First-principles data

When LiMg3Ti2B12 [P6mm] is calculated with r²SCAN, the density is 3.09 g/cm³, the signed distance to the hull of all other phases (positive above) is 48 meV/atom, the cohesive energy per atom is 5.48 eV per atom and the electronic density of states at the Fermi level N(EF) is 0.14 per eV per atom. When AgHgInSe3 [C2221] is calculated with HSE, the calculated smallest direct gap is 1.32 eV. When wolframite-type iron(III) niobate is calculated with derived from displacements and Berry phases for the dielectric response (r²SCAN+U), the lowest polar phonon frequency is 209 cm^-1. When monoclinic Ba2ZrO3(TeO3) [Cm] is calculated with HSE, the calculated smallest direct gap is 3.33 eV and the calculated energy gap including spin-orbit interaction is 3.05 eV. When the (21-30) surface of NiSn [P63/mmc] (no spin) is calculated with r²SCAN, the specific surface energy is 1.35 J/m2. We ran Boltzmann equation in r²SCAN on rhombohedral GaCr(BO3)2 [R-3] (temperature: 300, grain: 20) (remark: without scattering by spins) and found that its average κL at 300 K (BTE, r2SCAN) is 23.27 W/m·K, its minimum principal component of κph(300 K) from the BTE at the r²SCAN level is 21.41 W/m·K, its κL anisotropy (max/min) at 300 K from the r²SCAN phonon BTE is 1.13 and its r²SCAN κl,avg at T = 300 K and grain size d = 20 nm is 7.2 W/m·K. We ran r²SCAN on LiTi4C3ON [R3m] and found that its atomic volume is 9.9 Å^3/atom. We ran strained cells' stresses (r²SCAN) on orthorhombic ordered ZnAs0.5P0.5 [Pca2_1] (temperature: 600, bands: hse06, carriers: electrons, doping: 19) and found that its input longitudinal modulus for the AMSET calculation is 145 GPa. We ran HSE on orthorhombic CuMg14AlO16 [Pmmm] and found that its density is 3.84 g/cm³ and its signed distance to the hull of all other phases (positive above) is 50 meV/atom. When monoclinic NaInCl2 [Cm] is calculated with G0W0 from r²SCAN (with r²SCAN's spin-orbit coupling added), the smallest direct bandgap in single-shot GW (G₀W₀) with spin–orbit effects is 4.27 eV and the calculated energy difference between the lowest direct and fundamental quasiparticle gaps (G₀W₀ including spin–orbit coupling) is 0.24 eV. When tetragonal LiNb2Pd [P4/nmm] (spin-orbit: if heavy) is calculated with isotropic Eliashberg theory in r²SCAN, the superconducting critical temperature Tc (isotropic Migdal–Eliashberg, r2SCAN, with any spin–orbit coupling correction) is 4.2 K. We ran r²SCAN on orthorhombic MgB2C2 [Pnnm] and found that its atomic volume is 9.2 Å^3/atom. When monoclinic Y2Co3Al9 [C2/c] is calculated with r²SCAN, the magnetization M is 0.00 μB/atom. We ran r²SCAN+rVV10 on rhombohedral MgGa2Se4 (magnesium gallium selenide) [R-3m] and found that its magnetization M is 0.00 μB/atom. We ran r²SCAN on AgGaTeS [Pna21] (temperature: 300) and found that its κL along c at 300 K (r2SCAN-BTE) is 0.88 W/m·K. When rhombohedral CdAlBiTe [R3m] (temperature: 300) is calculated with Boltzmann equation in r²SCAN+rVV10, the average κL at 300 K (BTE, r2SCAN) is 6.27 W/m·K, the minimum principal component of κph(300 K) from the BTE at the r²SCAN level is 5.75 W/m·K, the κL anisotropy (max/min) at 300 K from the r²SCAN phonon BTE is 1.14, the mean fractional phonon linewidth at T = 300 K from r²SCAN Boltzmann transport calculations is 1.13 % and the Wigner coherence term as a fraction of the total lattice thermal conductivity at 300 K (r2SCAN, Boltzmann transport) is 0.63 %. We ran r²SCAN on rhombohedral ZnSnF6 (zinc hexafluorostannate) [R-3] and found that its heat of formation is -2.69 eV per atom. We ran Boltzmann transport with scattering in proportion to the density of states (r²SCAN's bands fitted to HSE06's, with spin-orbit coupling) on HfTeS [P2/m] (temperature: 600, bands: hse06, doping: 20) and found that its n-type Seebeck coefficient S (n = 10²⁰ cm⁻³, T = 600 K, scattering rate ∝ DOS) is -16 μV K⁻¹ and its thermoelectric power for 10²⁰ holes/cm³ at 600 K in the DOS scattering model is 121 μV K⁻¹. We ran r²SCAN on tetragonal ZnBi2 [P4_12_12] and found that its bulk modulus B is 36 GPa. We ran r²SCAN on the orthorhombic Sr2Pd(001) surface [Pnma] and found that its work function is 2.48 eV. We ran r²SCANh on rhombohedral CdNiMn2O6 [R3] and found that its atomic volume is 10.2 Å^3/atom. When GeSiO4 [Cmmm] (temperature: 300, grain: 20) is calculated with Boltzmann equation in r²SCAN, the average κL at 300 K (BTE, r2SCAN) is 52.34 W/m·K, the minimum principal component of κph(300 K) from the BTE at the r²SCAN level is 40.62 W/m·K, the κL anisotropy (max/min) at 300 K from the r²SCAN phonon BTE is 1.67, the mean fractional phonon linewidth at T = 300 K from r²SCAN Boltzmann transport calculations is 0.69 %, the Wigner coherence term as a fraction of the total lattice thermal conductivity at 300 K (r2SCAN, Boltzmann transport) is 0.69 % and the r²SCAN κl,avg at T = 300 K and grain size d = 20 nm is 15.0 W/m·K. We ran HSE on Cu2Ga2SeS3 [C2] and found that its HSE06 hole complexity factor is 1.2, its HSE06 hole effective mass along the lightest direction is 0.43 m_0, its HSE06-calculated hole mass mh along the highest-mass direction is 1.33 m_0, its min[E_VB1(k) − E_VB2(k)] for the top two valence bands near the VBM (HSE06) is 0.06 eV, its assured hole complexity factor calculated with the HSE06 hybrid functional is 1.2 and its assured valence-band density of states effective mass at the HSE06 level is 0.77 m_0. We ran Meep, on r²SCAN with the gap of G0W0 from r²SCAN on KTaN2 [I-42d] (gap: G0W0, wavelength: 248, period: 100, width: 30, height: 130) and found that its wire-grid polarizer extinction ratio at 248 nm is 40.5 dB and its wire-grid polarizer transmittance at 248 nm is 46 %.